First-principles data

HSE run on Cd(CH4N2S)2(SCN)2·2H2O (P-1) finished: calculated band gap Eg = 4.73 eV
r²SCAN run on Al3 Cu1 Zr12 (P4/mmm) finished: average volume per atom = 20.7 A^3/atom
r²SCAN run on Mo1 Ta1 W1 (P3m1) finished: ⟨V_Bader⟩(Ta) = 15.0 Å³, ⟨V_Bader⟩(W) = 18.0 Å³, ⟨V_Bader⟩(Mo) = 16.2 Å³
r²SCAN run on Au1 Bi2 Pd1 (P-3m1) finished: Drude plasma energy ħΩ_p = 6.18 eV, √⟨v_F²⟩ = 9.41 ×10⁵ m/s, resistivity–mean free path product (ρλ) = 12.7 ×10⁻¹⁶ Ω m², minimum plasma energy ħω_p = 5.14 eV, largest principal plasma frequency = 6.64 eV, figure of merit ρλ along the optimal transport axis = 11.3 ×10⁻¹⁶ Ω m²
r²SCAN run on chalcopyrite ZnSiAs2 (I-42d) finished: energy offset between the first and second valence bands = 0.06 eV
r²SCAN run on Ti6Fe5Ir (Immm) finished: shear modulus = 82.3 GPa, E-modulus = 190 GPa, ν = 0.15, calculated density = 7.81 g/cc, K = 90.5 GPa, universal elastic anisotropy index = 0.01
r2SCAN+rVV10 shifted to the HSE06 gap run on Br2 Cl2 Re1 (C2/m) finished: n(589 nm) nearly ⊥ bc = 2.52, RI at 589 nm (4° from the c axis) = 2.71, index of refraction along b at a wavelength of 589 nm = 3.01
r²SCAN run on Hf1 Mo1 Pd1 Ti1 (P4mm) (remark: metallic, and in good metals electrons carry most of the heat) finished: electronic contribution to the thermal conductivity at room temperature (Wiedemann–Franz law) = 38 W/m·K, Pugh's ratio B/G = 3.02, vl = 4.78 km s⁻¹, transverse sound velocity = 2.29 km s⁻¹, mean sound velocity vm = 2.57 km s⁻¹, Debye temperature TD = 299 K, lower limit of lattice thermal conductivity = 0.79 W/m·K
r²SCAN run on B6 Ba7 O18 Rh1 (R-3) finished: hole effective mass mh* in the (001) plane = 43 m_e, mh* (∥ c) = 20 m_e
r2SCAN+rVV10 shifted to the HSE06 gap run on C13H14FeO5 (P-1) finished: n(589 nm) at 22° from the a axis = 1.73, RI at 589 nm (37° from the c axis) = 1.76, RI at 589 nm (55° from the c axis) = 1.84
r²SCAN run on Co1 Rh2 Sc3 (P-3m1) finished: largest local spin moment inside an integration sphere = 1.34 μ_B
r²SCAN run on F1 Ho1 Se1 (Pnma) finished: energy offset between the first and second valence bands = 0.28 eV
r²SCAN run on Al5 Co2 Hf2 Pd1 (P4/mbm) finished: avg. Bader charge (Hf) = 1.43 e, avg. Bader charge (Co) = -3.13 e, avg. Bader charge (Pd) = -1.49 e, avg. Bader charge (Al) = 0.98 e
r²SCAN run on Ag1 As4 Ca2 Pd3 (P-4m2) finished: position of the reflectivity dip = 470 nm, dip reflectance = 25 %
r2SCAN+rVV10 run on Sr5RhCl5 (C2/m) finished: net magnetic moment μ = 0.00 Bohr magnetons per atom
r²SCAN run on Au5 La4 Sr1 (P4/mmm) finished: La 5d PDOS per atom integrated over occupied states = 2.2, mean energy of the filled lanthanum 5d states measured from the Fermi level = -2.42 eV, La 4f PDOS per atom integrated over occupied states = 0.2, mean energy of the filled lanthanum 4f states measured from the Fermi level = -2.14 eV, Au 5d PDOS per atom integrated over occupied states = 9.6, mean energy of the filled gold 5d states measured from the Fermi level = -4.80 eV
r2SCAN+rVV10 run on Tl3PaPu3Se8 (R-3m) finished: E(VB) − E(VB−1) in the spin channel of the valence-band maximum = 0.59 eV
r2SCAN+U run on F9 Mn1 Pb2 Rb3 (P-3m1) finished: m(Mn) = 4.24 μ_B
r2SCAN+rVV10 run on Ba6 I3 P1 Se2 (C2/m) finished: calculated band gap Eg = 0.00 eV
r²SCAN run on P4 Pd2 Sr3 (C2/m) finished: ħω_p (intraband, unscreened) = 3.25 eV, unscreened plasma energy (minimum over polarisation directions) = 1.50 eV, lowest-energy plasmon = 14.28 eV, solar absorptance αs (opaque) = 61 %, luminous transmittance of a 10 nm thick film = 43 %, bandwidth of hyperbolic dispersion = 0.15 eV
r2SCAN+rVV10 shifted to the HSE06 gap run on Ag2 Ba1 Ge1 S3 Se1 (Cm) finished: calculated absorption threshold measured from the band-gap energy = 1.25 eV, E_onset (direct absorption, α = 10/μm) = 3.18 eV, linear absorption coefficient (direct transitions, 589 nm) = 0.016 per μm, ideal solar conversion efficiency of a 0.5 micron thick PV cell without phonon-assisted absorption = 4.7 %
r²SCAN run on Mg1 Ru1 Sn4 (I4/mcm) finished: PDOS(EF) of ruthenium 4d orbitals per eV per atom of Ru = 0.49, PDOS(EF) of tin 5s orbitals per eV per atom of Sn = 0.076, PDOS(EF) of tin 5p orbitals per eV per atom of Sn = 0.12
r²SCAN run on K1 O8 Pr1 Se2 (P21/c) finished: Pugh's ratio B/G = 1.65, vl = 4.17 km s⁻¹, transverse sound velocity = 2.42 km s⁻¹, mean sound velocity vm = 2.68 km s⁻¹, Debye temperature TD = 324 K, lower limit of lattice thermal conductivity = 0.82 W/m·K
r2SCAN+rVV10 run on C18H15Br2Sb (Fdd2) finished: minimum carbon–hydrogen bond distance d_min = 1.08 Å, shortest C–C bond length = 1.39 Å, minimum carbon–antimony bond distance d_min = 2.11 Å, minimum antimony–bromine bond distance d_min = 2.66 Å